gaseous GeMe2(OMe)2, name: dimethoxydimethylgermane | G0W0@ωB97X-D3(BJ)//ωB97X-D3(BJ) (remark: not checked against measurements) | IE of occupied level 13, numbered from the top with degenerate levels merged 21.9 eV | IE of occupied level 14, numbered from the top with degenerate levels merged 22.5 eV | IE of occupied level 15, numbered from the top with degenerate levels merged 23.2 eV | IE of occupied level 16, numbered from the top with degenerate levels merged 29.9 eV | IE of occupied level 17, numbered from the top with degenerate levels merged 30.6 eV
bulk MnCl2 [R-3m], etch reaction MnCl2(s) + PF3(g) → MnCl2(PF3)(g) | r2SCAN+rVV10 | overall reaction energy per removed atom 1.93 eV
bare Rh(111), surface Rh atom (bonded to 9 Rh, and to 2 C of the adsorbate; level with the adsorbate-free surface's top heavy atom; one of 3 alike) beside the adsorbed product of the step C5H5* → C5H4* + H* (earlier: Cp is adsorbed alone), coverage 1.01 per nm² | r2SCAN+rVV10 (remark: the product may have lower forms) | lower end of the Rh–Rh bond-length range 2.60 Å | longest Rh-Rh bond distance 2.78 Å | minimum substrate–adsorbate bond length d(Rh–C) 2.07 Å | max. Rh-C bond length (substrate-adsorbate) 2.37 Å
bare monoclinic HfO2(001), ordered monolayer of the alcohol C10H5F17O (R-OH → RO* + H*, R = 1H,1H,2H,2H-perfluorodecyl, H* on a surface anion), 2.53 molecules per nm², 2 per cell | r2SCAN+rVV10 on rev-vdW-DF2 geometries (remark: not checked against measurements; the surface may rebuild to a lower form) | grafting energy per molecule from the vapour onto the ungrafted surface (favourable when negative) -3.35 eV